First-principles data

Mo2WO9 in Cmmm by r2SCAN+rVV10 (remark: doubtful: the cell and its end members may not have kept one structure) → WO₃–MoO₃ mixing energy (P6/mmm endmembers as reference) 0.964 meV/atom